{"compound": "a Si vacancy near the interface of SiO2 on Si(111)", "system": "1.9 Å into the Si from interface 1, at a site bonded to 4 Si", "method": "r²SCAN", "remark": "one site in one model; one charge is only metastable; a nearby site is lower; a lower state of another sort isn't counted; the same calculation in HSE06 missed its lab check", "Fermi energy relative to the Si VBM at which charge states +1 and 0 are equally stable [eV]": -0.02, "Fermi energy relative to the Si VBM at which charge states 0 and -1 are equally stable [eV]": 0.80}
{"compound": "O vacancy near the interface of HfO2/SiO2 on Si(001) (model 2)", "system": "2.0 Å into the amorphous HfO2 from interface 3, the second interface of SiO2 with HfO2, at a site bonded to 3 Hf", "method": "r²SCAN", "remark": "one site in one model; one charge is only metastable; the glass itself may hold the carrier; the defect moves or rebonds away from this site; a lower structure may be missing; the same calculation in HSE06 missed its lab check", "Fermi energy relative to the Si VBM at which charge states +2 and 0 are equally stable [eV]": 1.56}
{"compound": "substitutional B on a threefold-coordinated Si site with three Si neighbors near the Al2O3/Si(001) interface", "system": "0.9 Å into the Si from interface 1, the upper (001) face of Si against Al2O3", "method": "HSE", "remark": "one site in one model; this method missed its lab check", "Fermi energy relative to the Si VBM at which charge states 0 and -1 are equally stable [eV]": 0.84}
{"compound": "N-vacancy defect near the interface between Si3N4 and Si(111)", "system": "1.2 Å into the amorphous Si3N4 from interface 1, at a site bonded to 3 Si", "method": "HSE", "remark": "one site in one model; one charge is only metastable; the defect moves or rebonds away from this site; this method missed its lab check", "Fermi energy relative to the Si VBM at which charge states +1 and 0 are equally stable [eV]": 1.73, "trap level depth Ec − Et for the +1/0 transition, relative to Ec of silicon [eV]": -0.60, "Fermi level above the amorphous Si3N4 VBM at which charge states +1 and 0 have equal formation energy [eV]": 3.22, "separation between the amorphous Si3N4 conduction-band edge and the +1/0 trap level, EC − Et [eV]": 1.23}